A sheet of InBi2Te4 (R-3m) (2 layers) was studied in HISS, where its calculated band gap equals 0.0 eV.
ZnCaP (C2/m, monoclinic) was studied in HSE06, where its calculated band gap equals 1.1 eV.
Within HSE06, ZnHf2C(11-20) (R-3m, rhombohedral) (thickness t = 6.5 Å) is found to have a calculated band gap of 0.0 eV.
scheelite-type europium(II) molybdate(001) (thickness t = 11.5 Å) was studied in HSE06, where its calculated band gap equals 0.7 eV.
AlPt2Y3Mg3(10-10) (P-62m, hexagonal) (thickness t = 19.3 Å) was studied in HSE06, where its calculated band gap equals 0.0 eV.
Within HSE06, ordered Mg0.5Hg0.5O (R-3m, rhombohedral) is found to have a calculated band gap of 3.3 eV.
Within GW (G₀W₀@r2SCAN), SnZrSe4 (Cmc21, orthorhombic) is found to have a calculated band gap of 1.1 eV.
Within HISS, Pd3V (P63/mmc, hexagonal) is found to have a calculated band gap of 0.0 eV.
SnCu2Au2Sb(100) (I4mm, tetragonal) (thickness t = 6.2 Å) was studied in r2SCAN+D3(BJ)-ATM+SOC, where its calculated band gap equals 0.0 eV.
Within HSE06, the (101) surface of Nb5Cu (P4/mmm) (12.4 Å film) is found to have a calculated band gap of 0.0 eV.
Mo3Nb(110) (Fm-3m, cubic) (thickness t = 6.7 Å) was studied in HSE06, where its calculated band gap equals 0.0 eV.
AuBa2(100) (I4/mcm, tetragonal) (thickness t = 11.8 Å) was studied in HSE06, where its calculated band gap equals 0.0 eV.
The (001) surface of CaZnAs (C2/m) (12.7 Å film) was studied in HISS, where its calculated band gap equals 1.1 eV.
Au3Sb2 (Pbam) was studied in HISS+SOC, where its calculated band gap equals 0.0 eV.
Ru3Sc4Si (P4/mmm, tetragonal) was studied in HSE06, where its calculated band gap equals 0.0 eV.
Within PBEsol, a slab cut parallel to the (111) plane of RhSr2 (about 8 Å thick, with sodium in place of the outermost strontium) is found to have a calculated band gap of 0.5 eV.
BiK2Rb(11-20) (P-6m2, hexagonal) (thickness t = 6.2 Å) was studied in r²SCAN, where its calculated band gap equals 0.2 eV.
Within HSE06, a slab cut parallel to the (101) plane of Ga2V6C (film thickness ~9 Å, plane indexed on the ordered lattice) is found to have a calculated band gap of 0.0 eV.
Within r2SCAN+rVV10, NiRuY2(110) (Fm-3m, cubic) (thickness t = 7.1 Å) is found to have a calculated band gap of 0.0 eV.
Within r²SCAN, the (10-10) surface of ZrPdSn (P63/mmc) (12.1 Å film) is found to have a calculated band gap of 0.0 eV.
Within PBEsol, In4IrLa(001) (Pmma, orthorhombic) (thickness t = 7.4 Å) is found to have a calculated band gap of 0.0 eV.
Within M05, Hg2Mg3STe4 (Cm, monoclinic) is found to have a calculated band gap of 2.4 eV.
CuCo3(11-20) (R-3m, rhombohedral) (thickness t = 3.7 Å) was studied in HISS, where its calculated band gap equals 0.0 eV.
AgPd8(110) (I4/mmm, tetragonal) (thickness t = 11.7 Å) was studied in r²SCAN, where its calculated band gap equals 0.0 eV.